transition-state theory on optB88-vdW//r2SCAN+rVV10 (no better than guessing on published processes) gives the initial uptake of trimethylaluminium after the inhibitor acetic acid (100 Pa; a full layer wherever it stays) on bare Cu(111) as against amorphous SiO$_2$ with 4.1 × 10¹⁴ OH/cm² (precursor at 10 Pa) (remark: r2SCAN+rVV10 missed its lab check on sticking probabilities; first steps on ideal surfaces, not a film's selectivity; one patch of a glass that a learned potential made; the limits are for a further step that takes 1 s or no time; the slab has a lower form; this approach missed its lab check on selectivity; uptake on Cu(111) is rough; uptake on SiO2 may be too low) a lower limit of log_10[R$_{uptake}$(Cu(111))/R$_{uptake}$(SiO$_2$)] at 150 °C of -4.7 and an upper limit of the common logarithm of the uptake rate on Cu(111) divided by that on SiO$_2$, 150 °C of -1.3.